Formula & Symmetry & Case & Method & Remark & Vacancy-induced change in total magnetic moment [Bohr magnetons] \\
\hline
Nb$_6$Sr$_7$O$_{21}$ & R$\bar{3}$ & v$_{\mathrm{O}}^{×}$ & r2SCAN & - & 0.00 \\
TaPtGa & F-43m & neutral Ga vacancy & r2SCAN & - & 0.00 \\
Sc$_4$Pt$_3$PdO$_{14}$ & R$\bar{3}$m & v$_{\mathrm{O}}^{×}$ & PBEsol & - & 0.00 \\
Re$_2$W$_5$C$_7$ & Amm2 & v$_{\mathrm{C}}^{×}$ & r2SCAN & - & 0.00 \\
xenotime-type scandium arsenate & - & v$_{\mathrm{O}}^{×}$ & r2SCAN & - & 0.00 \\
PdMgY$_2$O$_6$ & P2$_1$/c & v$_{\mathrm{O}}^{×}$ & r2SCAN & - & 0.00 \\
DyGeSe$_3$ & R$\bar{3}$ & v$_{\mathrm{Se}}^{×}$ & HSE06+D3 & 4f moments left out & 0.00 \\
Nb$_2$Ga$_2$Sr$_3$BaO$_{12}$ & P4/nmm & v$_{\mathrm{O}}^{×}$ & r2SCAN & - & 0.00 \\
CdBa$_2$As$_2$ & Pnma & v$_{\mathrm{Cd}}^{×}$ & r2SCAN & - & 0.00 \\
CuAlSi2As4 & Pmn21 & neutral Cu vacancy & r2SCAN & - & 0.00 \\
FeAg$_2$Na$_4$Cl$_8$ & I4/mmm & v$_{\mathrm{Ag}}^{×}$ & r²SCAN+rVV10 & - & 0.00 \\
GaRbH$_3$ & P$\bar{6}$2m & v$_{\mathrm{Ga}}^{×}$ & r2SCAN & - & 1 \\
MnNi$_{31}$O$_{32}$ & Pmmm & v$_{\mathrm{Ni}}^{×}$ & r²SCAN+U & - & 0.00 \\
PbLaS & Pmmn & neutral S vacancy & r²SCAN+rVV10 & - & 0.00 \\
M-fergusonite lutetium niobate & - & v$_{\mathrm{O}}^{×}$ & r2SCAN & - & 0.00 \\
AgBa$_2$O$_3$ & Immm & v$_{\mathrm{O}}^{×}$ & r²SCAN+rVV10 & - & 0.00 \\
Hf8Ti25Si15 & I422 & neutral Ti vacancy & r2SCAN & - & 0.00 \\
BeSiP$_2$ & I$\bar{4}$2d & v$_{\mathrm{Be}}^{×}$ & r2SCAN & - & 0.00 \\
Ca2RuCl6 & C2/m & neutral Ru vacancy & r2SCAN & unsure & 0.00 \\
Ca4Bi2S7 & R-3m & neutral S vacancy & HSE06+D3 & - & 0.00 \\
Ti$_2$Mn$_6$N$_7$ & P4/mmm & v$_{\mathrm{N}}^{×}$ & r2SCAN & - & -0.69 \\
Pt$_3$Co$_2$Nb$_{10}$ & Pnnm & v$_{\mathrm{Nb}}^{×}$ & r2SCAN & - & 0.32 \\
La2Ni3PdSb4 & P-4m2 & neutral Ni vacancy & r2SCAN & - & 0.00 \\
Nb$_5$Hf$_{11}$N$_{16}$ & I4mm & v$_{\mathrm{N}}^{×}$ & PBEsol & - & 0.00 \\